- gas-phase reaction WF6 + cyclo[OSiH2OSiH2] → W(OSiH2OSiH2F)F5, second reactant: a molecular model of a siloxane ring of two Si; surface modeled: silica: PBE0-D3(BJ)//ωB97X-D3(BJ) (remark: not checked against measurements) activation enthalpy at 298 K relative to the separated reactants on the singlet surface 0.7 kJ/mol